Calculated properties

Q: What does r²SCAN+U give for CuWO4 (space group P2/c, no. 13) (remark: the magnetic order is undecided)?
A: The total magnetic moment per atom is 0.17 Bohr magnetons per atom.

Task: estimate the DFT-r2SCAN result for Ta3CN (space group R3m, no. 160).
Answer: total magnetic moment per atom 0.00 Bohr magnetons per atom

Task: estimate the DFT-r2SCAN result for GdSc4Fe5 (space group P4/m).
Answer: total magnetic moment per atom 0.04 Bohr magnetons per atom

Q: What does DFT-r2SCAN give for Mg4Co5Ru3 (space group P-6m2, no. 187)?
A: The total magnetic moment per atom is 0.71 Bohr magnetons per atom.

Task: estimate the r²SCAN+rVV10 result for Cd2O(OH)F (space group C2/m).
Answer: total magnetic moment per atom 0.00 Bohr magnetons per atom

Task: estimate the DFT-r2SCAN result for SrCoSb2S5 (space group Cmcm, no. 63).
Answer: total magnetic moment per atom 0.00 Bohr magnetons per atom

Task: estimate the r²SCAN+U+rVV10 result for CuCrF8 (space group I4/m, no. 87) (remark: the magnetic order is undecided).
Answer: total magnetic moment per atom 0.10 Bohr magnetons per atom

Task: estimate the r²SCAN+U result for LaCo2F7 (space group P212121, no. 19).
Answer: total magnetic moment per atom 0.00 Bohr magnetons per atom

Q: What does r²SCAN+rVV10 give for PbSn6GeS8 (space group Pm, no. 6)?
A: The total magnetic moment per atom is 0.00 Bohr magnetons per atom.

Task: estimate the r²SCAN+rVV10 result for RuO3 (space group Ama2, no. 40).
Answer: total magnetic moment per atom 0.00 Bohr magnetons per atom

Q: What does r²SCAN+U give for MnFeF6 (space group P-3, no. 147)?
A: The total magnetic moment per atom is 0.29 Bohr magnetons per atom.

Q: What does DFT-r2SCAN give for YAlO3 (space group Pnma, no. 62)?
A: The total magnetic moment per atom is 0.00 Bohr magnetons per atom.

Task: estimate the r²SCAN+rVV10 result for SrSn2Se5 (space group Pccn, no. 56).
Answer: total magnetic moment per atom 0.00 Bohr magnetons per atom

Task: estimate the r²SCAN+rVV10 result for Zn3InBi3 (space group P-62m, no. 189).
Answer: total magnetic moment per atom 0.00 Bohr magnetons per atom

Q: What does r²SCAN+rVV10 give for Nb3Te4 (space group P63/m, no. 176)?
A: The total magnetic moment per atom is 0.00 Bohr magnetons per atom.

Q: What does DFT-r2SCAN give for WFe5Si2 (space group P-4m2, no. 115)?
A: The total magnetic moment per atom is 1.41 Bohr magnetons per atom.

Task: estimate the DFT-r2SCAN result for CaTa2Ni4 (space group I4/mmm, no. 139) (remark: the magnetic order is undecided).
Answer: total magnetic moment per atom 0.05 Bohr magnetons per atom

Q: What does DFT-r2SCAN give for GeNbO (space group P21, no. 4)?
A: The total magnetic moment per atom is 0.00 Bohr magnetons per atom.

Q: What does r²SCAN+rVV10 give for Cs2Mg3Te4 (space group Ibam, no. 72)?
A: The total magnetic moment per atom is 0.00 Bohr magnetons per atom.

Task: estimate the DFT-HSE06 result for CsVWO6 (space group Cc, no. 9).
Answer: total magnetic moment per atom 0.00 Bohr magnetons per atom

Q: What does r²SCAN+rVV10 give for BaGe2Te3 (space group R-3c)?
A: The total magnetic moment per atom is 0.00 Bohr magnetons per atom.

Task: estimate the DFT-r2SCAN result for V2CuSn (space group P4mm).
Answer: total magnetic moment per atom 0.00 Bohr magnetons per atom

Task: estimate the r²SCAN+U result for Mn2Au2O5 (space group P2/m, no. 10).
Answer: total magnetic moment per atom 0.78 Bohr magnetons per atom

Q: What does r²SCAN+U give for SrNiHf2O6 (space group Pmma)?
A: The total magnetic moment per atom is 0.00 Bohr magnetons per atom.